First-principles data

At the OFR2 level, trigonal PdInSb (P3m1) shows a N(E) within ~0.2 eV of E_F of 0.433 states/eV per atom and an average v_F of 9.213 10⁵ m/s.

At the rev-vdW-DF2 level, monoclinic TaPdTe3S (Cm) (on the lattice of PtPdTe3S) shows a computed bandgap energy of 0.00 eV.

When unstrained ZnO (hexagonal) is measured, the band gap is 3.3 eV (298 K, direct, approximate). According to HSE, rock-salt ZnO (+0.75% uniaxial strain along [001]) has a computed bandgap energy of 2.61 eV.

At the r²SCAN level, trigonal ordered Mg0.5Zn0.5S (P3m1) (at 2 GPa) shows a cell parameter a of 3.870 Å, a cell parameter along the c axis of 6.319 Å, a mass density of 3.116 g cm⁻³, a mean nearest-neighbour distance of 2.343 Å, a smallest first-neighbour distance of zinc of 2.317 Å and a distance from Zn to its farthest first-shell neighbor of 2.352 Å.